DFT results

When the gas-phase reaction Si(CH3)3(N(CH3)2) + Si(NH2)4 → Si(CH3)3(NHSi(NH2)3) + HN(CH3)2 (second reactant: a molecular model of an amino group; surface modeled: silicon nitride) is calculated with transition-state theory with Eckart tunneling on PW6B95-D3(BJ)//ωB97X-D3(BJ) (remark: not checked against measurements), the log₁₀[k∞(100 °C)/(cm³ molec⁻¹ s⁻¹)] is -34.3, the log₁₀[k∞(200 °C)/(cm³ molec⁻¹ s⁻¹)] is -30.5, the log₁₀[k∞(300 °C)/(cm³ molec⁻¹ s⁻¹)] is -28.0 and the log₁₀[k∞(400 °C)/(cm³ molec⁻¹ s⁻¹)] is -26.2. We ran transition-state theory with Eckart tunneling on PW6B95-D3(BJ)//ωB97X-D3(BJ) on the gas-phase reaction HfCp2Cl2 + HOSiH2OSiH2OH → Hf(OSiH2OSiH2OH)Cp2Cl + HCl (second reactant: a molecular model of a pair of neighbouring silanols; surface modeled: silica) (remark: not checked against measurements; a proton relay through the neighboring OH wasn't searched, and can be far lower; a lower saddle may exist; overstated, as the saddle lies below the reactants) and found that its log₁₀[k∞(100 °C)/(cm³ molec⁻¹ s⁻¹)] is -15.8, its log₁₀[k∞(200 °C)/(cm³ molec⁻¹ s⁻¹)] is -16.2, its log₁₀[k∞(300 °C)/(cm³ molec⁻¹ s⁻¹)] is -16.4 and its log₁₀[k∞(400 °C)/(cm³ molec⁻¹ s⁻¹)] is -16.6. When gas-phase ligand exchange between WCl₆ and BH₃ to form WHCl₅ and BH₂Cl is calculated with transition-state theory with Eckart tunneling on CCSD(T)//ωB97X-D3(BJ) (ωB97X-V for some structures) (remark: not checked against measurements; one step's saddle wasn't found in DFT; its basis overbinds saddles with such heavy atoms, so the barrier is probably too low), the log₁₀[k∞(100 °C)/(cm³ molec⁻¹ s⁻¹)] is -15.8, the log₁₀[k∞(200 °C)/(cm³ molec⁻¹ s⁻¹)] is -15.0, the log₁₀[k∞(300 °C)/(cm³ molec⁻¹ s⁻¹)] is -14.4 and the log₁₀[k∞(400 °C)/(cm³ molec⁻¹ s⁻¹)] is -14.0. When the protolytic elimination of HBr from TaBr₅ + HI to form TaBr₄I in the gas phase is calculated with transition-state theory with Eckart tunneling on PW6B95-D3(BJ)//ωB97X-D3(BJ) (remark: the same calculation in ωB97M-V missed its lab check on rates), the log₁₀[k∞(100 °C)/(cm³ molec⁻¹ s⁻¹)] is -15.7, the log₁₀[k∞(200 °C)/(cm³ molec⁻¹ s⁻¹)] is -15.3, the log₁₀[k∞(300 °C)/(cm³ molec⁻¹ s⁻¹)] is -14.9 and the log₁₀[k∞(400 °C)/(cm³ molec⁻¹ s⁻¹)] is -14.6. We ran transition-state theory with Eckart tunneling on ωB97M-V//ωB97X-D3(BJ) on the gas-phase silylation Rh(acac)3 + SiH4 → Rh(SiH3)(acac)2 + Hacac (Hacac: acetylacetone (enol), acac: acetylacetonate) (remark: not checked against measurements; part of the path wasn't followed, so the barrier may be higher) and found that its log₁₀[k∞(100 °C)/(cm³ molec⁻¹ s⁻¹)] is -30.2, its log₁₀[k∞(200 °C)/(cm³ molec⁻¹ s⁻¹)] is -26.5, its log₁₀[k∞(300 °C)/(cm³ molec⁻¹ s⁻¹)] is -24.0 and its log₁₀[k∞(400 °C)/(cm³ molec⁻¹ s⁻¹)] is -22.3. When gas-phase ligand exchange between Al(CH₃)₃ and Si₂H₆ to form AlH(CH₃)₂ and CH₃SiH₂SiH₃ is calculated with transition-state theory with Eckart tunneling on CCSD(T)//ωB97X-D3(BJ) (remark: not checked against measurements), the log₁₀[k∞(100 °C)/(cm³ molec⁻¹ s⁻¹)] is -28.2, the log₁₀[k∞(200 °C)/(cm³ molec⁻¹ s⁻¹)] is -25.3, the log₁₀[k∞(300 °C)/(cm³ molec⁻¹ s⁻¹)] is -23.4 and the log₁₀[k∞(400 °C)/(cm³ molec⁻¹ s⁻¹)] is -22.1. When the formation of AlCl₂ and SiH₃Cl from AlCl₃ and SiH₃ via gas-phase abstraction is calculated with transition-state theory with Eckart tunneling on PW6B95-D3(BJ)//ωB97X-D3(BJ), the log₁₀[k∞(100 °C)/(cm³ molec⁻¹ s⁻¹)] is -15.5, the log₁₀[k∞(200 °C)/(cm³ molec⁻¹ s⁻¹)] is -15.0, the log₁₀[k∞(300 °C)/(cm³ molec⁻¹ s⁻¹)] is -14.7 and the log₁₀[k∞(400 °C)/(cm³ molec⁻¹ s⁻¹)] is -14.5. When the SiH₃N(CH₃)₂ + Al(CH₃)₃ → SiH₂(CH₃)(N(CH₃)₂) + AlH(CH₃)₂ ligand-transfer reaction in the gas phase is calculated with transition-state theory with Eckart tunneling on PBE0-D3(BJ)//ωB97X-D3(BJ) (remark: not checked against measurements), the log₁₀[k∞(100 °C)/(cm³ molec⁻¹ s⁻¹)] is -21.9, the log₁₀[k∞(200 °C)/(cm³ molec⁻¹ s⁻¹)] is -20.6, the log₁₀[k∞(300 °C)/(cm³ molec⁻¹ s⁻¹)] is -19.8 and the log₁₀[k∞(400 °C)/(cm³ molec⁻¹ s⁻¹)] is -19.1. When the bimolecular gas-phase O-transfer step from MoO₂I₂ + CO to MoOI₂ + CO₂ is calculated with transition-state theory with Eckart tunneling on ωB97M-V//ωB97X-D3(BJ) (remark: this method missed its lab check on rates; needs a change of spin, so may be far slower), the log10(k∞/cm³ molecule⁻¹ s⁻¹) at 100 °C on the singlet surface is -31.8, the log10(k∞/cm³ molecule⁻¹ s⁻¹) at 200 °C on the singlet surface is -27.9, the log10(k∞/cm³ molecule⁻¹ s⁻¹) at 300 °C on the singlet surface is -25.4 and the log10(k∞/cm³ molecule⁻¹ s⁻¹) at 400 °C on the singlet surface is -23.6. When the gas-phase ligand exchange Mo(CH2CHCH2)Cp(CO)2 + Al(CH3)3 → Mo(CH2CHCH2)(CH3)(CO)2 + Al(CH3)2Cp is calculated with transition-state theory with Eckart tunneling on r²SCAN-D4//ωB97X-D3(BJ) (remark: not checked against measurements), the log₁₀[k∞(100 °C)/(cm³ molec⁻¹ s⁻¹)] is -36.1, the log₁₀[k∞(200 °C)/(cm³ molec⁻¹ s⁻¹)] is -31.7, the log₁₀[k∞(300 °C)/(cm³ molec⁻¹ s⁻¹)] is -28.8 and the log₁₀[k∞(400 °C)/(cm³ molec⁻¹ s⁻¹)] is -26.7. When the protolytic elimination of HCl from MoO₂Cl₂ + CH₃OH to form MoO₂(CH₃O)Cl in the gas phase is calculated with transition-state theory with Eckart tunneling on CCSD(T)//ωB97X-D3(BJ) (remark: the same calculation in ωB97M-V missed its lab check on rates; its basis overbinds saddles with such heavy atoms, so the barrier is probably too low), the log₁₀[k∞(100 °C)/(cm³ molec⁻¹ s⁻¹)] is -18.2, the log₁₀[k∞(200 °C)/(cm³ molec⁻¹ s⁻¹)] is -17.4, the log₁₀[k∞(300 °C)/(cm³ molec⁻¹ s⁻¹)] is -16.8 and the log₁₀[k∞(400 °C)/(cm³ molec⁻¹ s⁻¹)] is -16.4. When the gas-phase reaction HfCl4 + SiH3OH → Hf(OSiH3)Cl3 + HCl (second reactant: a molecular model of a lone silanol, in its smallest model; surface modeled: silica) is calculated with transition-state theory with Eckart tunneling on PW6B95-D3(BJ)//ωB97X-D3(BJ) (remark: not checked against measurements), the log₁₀[k∞(100 °C)/(cm³ molec⁻¹ s⁻¹)] is -14.1, the log₁₀[k∞(200 °C)/(cm³ molec⁻¹ s⁻¹)] is -14.2, the log₁₀[k∞(300 °C)/(cm³ molec⁻¹ s⁻¹)] is -14.1 and the log₁₀[k∞(400 °C)/(cm³ molec⁻¹ s⁻¹)] is -14.1. When the gas-phase silylation Ru(C2H5)Cp(CO)2 + SiH4 → Ru(SiH3)Cp(CO)2 + C2H6 is calculated with transition-state theory with Eckart tunneling on PBE0-D3(BJ)//ωB97X-D3(BJ) (remark: not checked against measurements; part of the path wasn't followed, so the barrier may be higher), the log₁₀[k∞(100 °C)/(cm³ molec⁻¹ s⁻¹)] is -33.2, the log₁₀[k∞(200 °C)/(cm³ molec⁻¹ s⁻¹)] is -28.9, the log₁₀[k∞(300 °C)/(cm³ molec⁻¹ s⁻¹)] is -26.1 and the log₁₀[k∞(400 °C)/(cm³ molec⁻¹ s⁻¹)] is -24.1. We ran transition-state theory with Eckart tunneling on r²SCAN-D4//ωB97X-D3(BJ) on the gas-phase silylation In(CH3)3 + SiHCl3 → In(SiCl3)(CH3)2 + CH4 (remark: not checked against measurements) and found that its log₁₀[k∞(100 °C)/(cm³ molec⁻¹ s⁻¹)] is -29.2, its log₁₀[k∞(200 °C)/(cm³ molec⁻¹ s⁻¹)] is -26.3, its log₁₀[k∞(300 °C)/(cm³ molec⁻¹ s⁻¹)] is -24.3 and its log₁₀[k∞(400 °C)/(cm³ molec⁻¹ s⁻¹)] is -22.9. We ran transition-state theory with Eckart tunneling on r²SCAN-D4//ωB97X-D3(BJ) on the gas-phase protolysis NbF5 + HI → NbF4I + HF (remark: the same calculation in ωB97M-V missed its lab check on rates) and found that its log₁₀[k∞(100 °C)/(cm³ molec⁻¹ s⁻¹)] is -18.0, its log₁₀[k∞(200 °C)/(cm³ molec⁻¹ s⁻¹)] is -16.9, its log₁₀[k∞(300 °C)/(cm³ molec⁻¹ s⁻¹)] is -16.1 and its log₁₀[k∞(400 °C)/(cm³ molec⁻¹ s⁻¹)] is -15.6. When the gas-phase reaction Mo(CO)5 + Si(NH2)(OSiH3)3 → MoH(NHSi(OSiH3)3)(CO)5 (second reactant: a molecular model of an amino group on oxide; surface modeled: silicon oxynitride) is calculated with transition-state theory with Eckart tunneling on r²SCAN-D4//ωB97X-D3(BJ) (remark: not checked against measurements; the pair has a much lower bound form, so the molecule may stay on the site instead), the log₁₀[k∞(100 °C)/(cm³ molec⁻¹ s⁻¹)] is -27.0, the log₁₀[k∞(200 °C)/(cm³ molec⁻¹ s⁻¹)] is -24.8, the log₁₀[k∞(300 °C)/(cm³ molec⁻¹ s⁻¹)] is -23.3 and the log₁₀[k∞(400 °C)/(cm³ molec⁻¹ s⁻¹)] is -22.2.